According to DFT (PBEsol), Zn3PbTeSe2S (space group Pm) has a static dielectric constant of 13.

At the r2SCAN meta-GGA level, ordered Mg0.4Zn0.6Te (space group I-4m2) (-0.75% uniaxial strain along [110]) shows a static dielectric constant of 9.

According to r2SCAN meta-GGA, SnHfSiGeO7 (space group P1) (-3.6% uniaxial strain along [001]) has a static dielectric constant of 21.

At the DFT (PBEsol) level, Al3P2As (space group Pmn21) (remark: doubtful) shows a static dielectric constant of 11.

At the r2SCAN meta-GGA level, La4N2S3 (space group C2/c) (+3% uniaxial strain along [010]) shows a static dielectric constant of 21.

At the r2SCAN meta-GGA level, CaFr2Cl4 (space group I4/mmm) shows a static dielectric constant of 7.

At the DFT (PBEsol) level, ordered In0.5Ga0.5S0.5Te0.5 (space group Pm) (+2% biaxial strain in the (001) plane) (remark: doubtful) shows a static dielectric constant of 20.

According to r2SCAN meta-GGA, ThNa2P2 (space group P-3m1) (+4.5% uniaxial strain along [0001]) has a static dielectric constant of 21.

At the r2SCAN+D3(BJ)-ATM level, Na2HOCl (space group P21/m) shows a static dielectric constant of 6.

According to DFT (PBEsol), GaAgI4 (space group I-4) has a static dielectric constant of 6.

According to DFT (PBEsol), BiTeF (space group P63mc) has a static dielectric constant of 32.

According to DFT (PBEsol), barium aluminum niobate (space group Fm-3m) (+2% uniaxial strain along [111]) has a static dielectric constant of 29.

At the DFT (PBEsol) level, Y2SiMoO8 (space group I-4) (+2.4% biaxial strain in the (001) plane) shows a static dielectric constant of 17.

At the DFT (PBEsol) level, Cd2SiTe4 (space group I-42m) shows a static dielectric constant of 12.

At the r2SCAN meta-GGA level, cesium tetrafluoroaurate(III) (space group Immm) shows a static dielectric constant of 5.

At the DFT (PBEsol) level, Ba2GeS2Se2 (space group P21/m) shows a static dielectric constant of 13.

According to r2SCAN meta-GGA, HgLiFrS2 (space group I-4m2) (+1.5% shear strain between [110] and [001]) has a static dielectric constant of 13.

According to r2SCAN meta-GGA, γ-TaNO (+1.2% biaxial strain in the (100) plane) has a static dielectric constant of 38.

According to r2SCAN+D3(BJ)-ATM, LiKGeF6 (space group P312) has a static dielectric constant of 5.

According to r2SCAN meta-GGA, SnGaKS4 (space group I-4) has a static dielectric constant of 7.

According to r2SCAN meta-GGA, 9R-zinc(II) sulfide has a static dielectric constant of 8. As measured, ZnS (F-43m) has a static permittivity of 8 (polycrystal, hot-pressed, at 8.5-12 GHz).

According to DFT (PBEsol), WTeO6 (space group R-3) (remark: doubtful: two programs disagree under PBEsol) has a static dielectric constant of 33.

At the PBEsol+D4 level, GaAl2BAs4 (space group Pmm2) (remark: doubtful) shows a static dielectric constant of 13.

According to DFT-LDA, B2PAs (space group P-4m2) (at 16 GPa) (remark: doubtful) has a static dielectric constant of 10.